DFT results

| Compound | Case | Functional | Remark | Result |
|---|---|---|---|---|
| bare TiN(100) slab | ZrCl4 adsorbed on a full inhibitor layer of aniline (bound by aniline → C6H6N* + ½ H2; 4.5 per nm²), less one molecule per cell,, 1.78 nm² cell | optB88-vdW//r²SCAN+rVV10 | not checked against measurements; its electronic state is in doubt | molecular adsorption energy (negative if bound) -1.45 eV |
| bare TiSi2 (C54) (001) | H2 adsorbed on a full inhibitor layer of acetic acid (bound by AcOH → C2H3O2* + H*; 3.2 per nm²), 1.57 nm² cell, gas at 10 Pa | transition-state theory on optB88-vdW//r²SCAN+rVV10 | r2SCAN+rVV10 missed its lab check on layers' densities and losses; the slab has a lower form | log10 of the equilibrium fractional coverage of the molecular (non-dissociated) precursor state at 250 °C, ignoring its reactions -7.4 |